First-principles data

BaNbS3 (P6_3/mmc, hexagonal), substitutional bismuth impurity at the niobium site, substituted fraction x = 1/6
functional: r²SCAN
remark: doubtful: the average over energy may be far from the value at the Fermi level itself, and can even change the other way
density of states within about 0.4 eV of the Fermi energy: 0.088 states/eV per atom

rock salt NZr
functional: WC
density of states within about 0.4 eV of the Fermi energy: 0.307 states/eV per atom

Li7Sn2 (Cmmm), neutral Li-on-Sn antisite (next to 13 Li and 1 Sn), 36-atom cell
functional: PBEsol
density of states within about 0.4 eV of the Fermi energy: 0.219 states/eV per atom

WSi2 (Immm), Al substituting for Si, under -0.5% of biaxial strain in the (100) plane, 1 in 18
functional: PBEsol
remark: doubtful
density of states within about 0.4 eV of the Fermi energy: 0.162 states/eV per atom

BaNb2O6Sr (P4/mmm, tetragonal)
functional: SCAN
density of states within about 0.4 eV of the Fermi energy: 0.232 states/eV per atom

Si3V5 (P6_3/mcm, hexagonal), neutral vacant silicon site, 32 atoms per supercell
functional: PBE
density of states within about 0.4 eV of the Fermi energy: 0.912 states/eV per atom

NbWAl6 (P4/mmm), neutral Al vacancy (next to 8 Al, 2 Nb and 2 W), 32-atom cell
functional: r²SCAN
density of states within about 0.4 eV of the Fermi energy: 0.213 states/eV per atom

palladosilicide (Pd2Si), substitutional germanium impurity at the silicon site (site 1 of 2), 5.56% Ge doping
functional: r²SCAN
density of states within about 0.4 eV of the Fermi energy: 0.203 states/eV per atom

FeTi (Pm-3m, cubic)
functional: PBEsol
density of states within about 0.4 eV of the Fermi energy: 0.423 states/eV per atom

Hf2Mo2C3 (R3m)
functional: PBEsol
density of states within about 0.4 eV of the Fermi energy: 0.444 states/eV per atom

NbSi8Ta2Ti4V (Cmmm, orthorhombic)
functional: PW91
density of states within about 0.4 eV of the Fermi energy: 0.559 states/eV per atom

AlInNSb (P3m1, trigonal), neutral aluminum antisite on the antimony site, 36 atoms per supercell
functional: PBE
density of states within about 0.4 eV of the Fermi energy: 0.228 states/eV per atom

IrCuAl4 (I422)
functional: BLYP
density of states within about 0.4 eV of the Fermi energy: 0.423 states/eV per atom

AsGaMo (Fmm2, orthorhombic), substitutional antimony impurity at the arsenic site, biaxial ε_∥ = +0.8% on (110), 20% Sb
functional: PBE
density of states within about 0.4 eV of the Fermi energy: 0.270 states/eV per atom

MoNb2Si8Ti (C222, orthorhombic)
functional: PBEsol
density of states within about 0.4 eV of the Fermi energy: 0.378 states/eV per atom

As2GaIn3Sb2 (Pm, monoclinic), neutral vacant indium site (site 1 of 3), 32 atoms per supercell
functional: revPBE
density of states within about 0.4 eV of the Fermi energy: 0.216 states/eV per atom

MnInAl (Fmmm), Ge substituting for Al, 25% Ge
functional: r²SCAN
density of states within about 0.4 eV of the Fermi energy: 0.500 states/eV per atom
spin polarization ratio near the Fermi energy: -17.67 %
net spin magnetic moment per cell: 9.137 Bohr magnetons
largest local spin magnetic moment μ_spin: 2.582 Bohr magnetons

hexagonal CuS, substitutional nitrogen impurity at the sulfur site (4-fold site), 16.7% N doping
functional: PBE
density of states within about 0.4 eV of the Fermi energy: 0.360 states/eV per atom

HfSiTe (P4/nmm, tetragonal), substitutional zirconium impurity at the hafnium site, 25% Zr doping
functional: optB88-vdW
density of states within about 0.4 eV of the Fermi energy: 0.227 states/eV per atom

ordered Ta0.25Nb0.75Se2 (P2/m, monoclinic), neutral vacant selenium site (site 4 of 4), 24 atoms per supercell
functional: PBE
density of states within about 0.4 eV of the Fermi energy: 0.623 states/eV per atom

LiCoAs (P4/nmm)
functional: WC
density of states within about 0.4 eV of the Fermi energy: 0.660 states/eV per atom

famatinite-type AsCu3Se4, substitutional manganese impurity at the copper site (site 1 of 2), substituted fraction x = 1/12
functional: PBEsol
density of states within about 0.4 eV of the Fermi energy: 0.415 states/eV per atom
spin polarization ratio near the Fermi energy: 4.51 %
net spin magnetic moment per cell: 3.269 Bohr magnetons
largest local spin magnetic moment μ_spin: 3.426 Bohr magnetons

(100) Ge2NiPt surface (Pmn2_1, orthorhombic), thickness t = 5.3 Å
functional: PBEsol
density of states within about 0.4 eV of the Fermi energy: 0.504 states/eV per atom

N3NbTiZr (Imm2, orthorhombic)
functional: LDA
density of states within about 0.4 eV of the Fermi energy: 0.407 states/eV per atom

AgBr4Sc (R-3m, rhombohedral)
functional: PBE+D3(BJ)
remark: doubtful
density of states within about 0.4 eV of the Fermi energy: 0.896 states/eV per atom

Co3GeNiSi3 (Amm2, orthorhombic)
functional: AM05
density of states within about 0.4 eV of the Fermi energy: 0.677 states/eV per atom
spin polarization ratio near the Fermi energy: -12.56 %
largest local spin magnetic moment μ_spin: 0.269 Bohr magnetons

6R-CaSi2, substitutional strontium impurity at the calcium site, substituted fraction x = 1/8
functional: WC
density of states within about 0.4 eV of the Fermi energy: 0.183 states/eV per atom

In2GaS4 (P3m1)
functional: PBE+D3(BJ)
density of states within about 0.4 eV of the Fermi energy: 0.360 states/eV per atom

MoNbS3Se, substitutional chlorine impurity at the sulfur site (site 1 of 3) in a sheet, 8.33% Cl doping
functional: PBE
remark: doubtful: the average over energy may be far from the value at the Fermi level itself, and can even change the other way
density of states within about 0.4 eV of the Fermi energy: 0.388 states/eV per atom

fluorite-type NiSi2, substitutional germanium impurity at the silicon site, substituted fraction x = 1/16
functional: PBEsol
density of states within about 0.4 eV of the Fermi energy: 0.289 states/eV per atom

As2Mg4P2Pb (P4/mmm, tetragonal), neutral lead antisite on the arsenic site (8-fold site), 36 atoms per supercell
functional: PBEsol
remark: doubtful
density of states within about 0.4 eV of the Fermi energy: 0.478 states/eV per atom

CoP3 (Im-3)
functional: SCAN
remark: doubtful
density of states within about 0.4 eV of the Fermi energy: 0.033 states/eV per atom